First-principles data

We ran DFT-r2SCAN on perovskite BiInO₃(100) in Pna2₁, No. 33 (film thickness 6.0 Å) and found that its ionization energy is 6.29 eV. We ran DFT-r2SCAN on a Sb_{Si} center in GdMnSi in P4/nmm, No. 129 (sublattice concentration 1/8) and found that its near-Fermi-level density of states (DOS, window half-width ≈ 0.4 eV) is 0.693 states/eV per atom, its near-E_F spin polarization is -34.18 %, its total spin moment per cell is 91.49 μB and its highest spin moment of any atom is 7.419 μB.